## BaPd2As2 (P4/mmm)
r2SCAN results
absorption of a small sphere in water (400 to 700 nm): 22 μm²/μm³
absorption of a small sphere in water (700 to 1350 nm): 12 μm²/μm³

## Cr2ZrTaO8 (Cmmm)
r²SCAN+U results
absorption of a small sphere in water (400 to 700 nm): 1.7 μm²/μm³
absorption of a small sphere in water (700 to 1350 nm): 4.0 μm²/μm³